Formula  Space group  System  Theory  Remark  Result
chalcopyrite-type ZnSiP2  -  manganese dopant on a silicon site, 1/10 substitution  PBEsol+SOC  -  total spin magnetic moment of the cell 3 Bohr magnetons; max. atomic spin moment m_s 2.967 Bohr magnetons; maximum absolute m_orb over all atomic sites 0.011 Bohr magnetons
monoclinic ZnIn6GeN8  Pm, No. 6  cadmium dopant on an indium site (site 6 of 6), 1/12 substitution  r2SCAN+D3(BJ)-ATM  doubtful  total spin magnetic moment of the cell 0.156 Bohr magnetons; max. atomic spin moment m_s 0.058 Bohr magnetons
tetragonal LiAgCl2  P-4m2, No. 115  sulfur dopant on a chlorine site, 1/16 substitution  r2SCAN  -  total spin magnetic moment of the cell 1 Bohr magnetons; max. atomic spin moment m_s 0.405 Bohr magnetons
CuBC4N4  P-43m  Hf substituting for Cu, 1 in 4  LDA  -  total spin magnetic moment of the cell 1 Bohr magnetons; max. atomic spin moment m_s 0.379 Bohr magnetons
orthorhombic BaEu2NiO5  Immm, No. 71  lanthanum dopant on a barium site, 1/4 substitution  HSE06  doubtful  total spin magnetic moment of the cell 57 Bohr magnetons
tetragonal MgMnAu14  P4/mmm, No. 123  neutral oxygen at an interstitial site, calculated in a cell of 32 atoms  HSEsol  doubtful  total spin magnetic moment of the cell 9.629 Bohr magnetons
Ba2BiTaO6  R-3  Nb substituting for Bi, 1 in 4  SCAN+rVV10  -  total spin magnetic moment of the cell 1.999 Bohr magnetons; max. atomic spin moment m_s 1.335 Bohr magnetons
rhombohedral BaPb2I6  R-3m, No. 166  neutral iodine-on-lead antisite defect, calculated in a cell of 36 atoms  rVV10  -  total spin magnetic moment of the cell 1 Bohr magnetons; max. atomic spin moment m_s 0.357 Bohr magnetons